Simulation summary

tetragonal Mg3Cu4Al (I4/mmm, tetragonal)
functional: PBEsol
bulk elastic modulus: 87 GPa

monoclinic Pb5S6 (C2/m, monoclinic)
functional: r2SCAN
electronic DOS in a window of about ±0.4 eV centered on the Fermi energy: 0.486 states/eV per atom

orthorhombic TiV2Ta3Ge3 (Amm2, orthorhombic), under +6.75% shear between [001] and [100]
functional: MS1
magnetic moment per atom: 0.3 μB per atom

tetragonal AuCu2Ag (P4/mmm, tetragonal)
functional: EAM (force field)
volume per atom: 15 Å^3/atom

monoclinic KRuO3 (P2_1/c, monoclinic), (001) in-plane biaxial strain of +0.5%
functional: HSE06
calculated E_gap: 2.3 eV

rhombohedral Zr5N4 (R-3m, rhombohedral)
functional: PET-MAD-S 1.6 (machine-learned potential)
stiffness matrix element C44: 78.15 GPa
polycrystalline Poisson's ratio ν (Hill average): 0.261
polycrystalline longitudinal elastic wave velocity vl: 6.445 km/s
polycrystalline transverse sound velocity: 3.663 km/s
Debye characteristic temperature from elastic data: 506.7 K

Pt3SiGe4 (Pm)
functional: r2SCAN
electronic DOS in a window of about ±0.2 eV centered on the Fermi energy: 0.288 states/eV per atom
shear modulus (VRH average): 40.86 GPa
VRH-averaged elastic modulus E: 110.5 GPa
polycrystalline Poisson's ratio ν (Hill average): 0.353
polycrystalline longitudinal elastic wave velocity vl: 4.126 km/s
polycrystalline transverse sound velocity: 1.968 km/s

Hg5MgS3Se3 (P3m1)
functional: PET-OMat-S (machine-learned potential)
stiffness matrix element C44: 13.31 GPa
polycrystalline Poisson's ratio ν (Hill average): 0.349
polycrystalline longitudinal elastic wave velocity vl: 3.116 km/s
polycrystalline transverse sound velocity: 1.501 km/s
Debye characteristic temperature from elastic data: 165.0 K

Ti3Al (P63/mmc), -0.5% biaxial strain in the (11-20) plane
functional: PBEsol
total energy per atom referenced to zero strain: 0.503 meV per atom
average in-plane stress (tensile positive): -1.078 GPa

tetragonal CoCuAl (I4mm, tetragonal)
functional: MACE-MPA-0 (machine-learned potential)
remark: without LO-TO splitting
maximum zone-center phonon frequency (no LO-TO splitting): 284 cm-1

Cu2ZnTiS2Se2 (Aem2)
functional: r2SCAN
volume per atom: 20 Å^3/atom

monoclinic In3GaP3Sb (Cm, monoclinic), uniaxial [010] strain of -3%
functional: PET-OMAD-S (machine-learned potential)
volume per atom: 26 Å^3/atom

cubic Y3SnN (Pm-3m, cubic)
functional: PBEsol
polycrystalline longitudinal elastic wave velocity vl: 5.446 km/s
polycrystalline transverse sound velocity: 3.244 km/s
Debye characteristic temperature from elastic data: 385.7 K

Cd3Hg2Se4Te (R3m)
functional: PBEsol
stiffness matrix element C44: 12.56 GPa
polycrystalline Poisson's ratio ν (Hill average): 0.366
polycrystalline longitudinal elastic wave velocity vl: 3.205 km/s
polycrystalline transverse sound velocity: 1.472 km/s
Debye characteristic temperature from elastic data: 159.7 K

cubic InNiSb (F-43m, cubic)
functional: PBEsol
bulk elastic modulus: 97 GPa

tetragonal In2Ga2AlSb5 (I-4m2, tetragonal)
functional: PET-OMat-S+D3(BJ) (machine-learned potential)
volume per atom: 31 Å^3/atom

tetragonal Rb2CaBr4 (I4/mmm, tetragonal)
functional: HSE06
calculated Eg (direct): 5.386 eV
harmonic average of the effective mass of holes over crystal directions: 2.064 m₀

cubic xenon (Fm-3m, cubic), external pressure of 2 GPa
functional: LDA
CBM effective mass: 0.32 m₀

C12H16Cl2AgN4O2 (P-1)
functional: r2SCAN+D3(BJ)
calculated density: 1.919 g/cc
nearest-neighbor distance averaged over all atoms: 1.243 Å
cell parameter a: 3.784 Å
lattice constant b: 7.928 Å
c: 12.41 Å
⟨d⟩ from the Ag site to its 2 NNs: 2.194 Å

CuCo3 (P-6m2)
functional: LDA
magnetic moment per atom: 1.1 μB per atom

rhombohedral TiBi2FeO6 (R3, rhombohedral)
functional: optPBE-vdW
magnetic moment per atom: 0.4 μB per atom

monoclinic Na2LaYSe4 (P2/m, monoclinic)
functional: r2SCAN0
calculated E_gap: 3.7 eV

Ge (P43212), +1.5% biaxial strain in the (100) plane
functional: PET-OMat-S (machine-learned potential)
total energy per atom referenced to zero strain: 3.810 meV per atom
average in-plane stress (tensile positive): 1.781 GPa

cubic BaSrZrTiO6 (F-43m, cubic), uniaxial [001] strain of +1.5%
functional: rev-vdW-DF2
CBM effective mass: 0.60 m₀